Ag2HgSiS2Se2 in C2; PET-MAD-S 1.6 (machine-learned potential); volume 24 Å^3/atom
trigonal Sn4Co6Pd in #156; r²SCAN; D(E) averaged from about 0.4 eV below to about 0.4 eV above EF 0.606 states/eV per atom; electron spin polarization in an energy window around EF -47.23 %; max. atomic spin moment ms 1.955 μ_B
ScPdGa in Pnma; r²SCAN; D(E) averaged from about 0.4 eV below to about 0.4 eV above EF 0.491 states/eV per atom
PtCu5Al in R3m; HSE06; heat of formation -0.1 eV per atom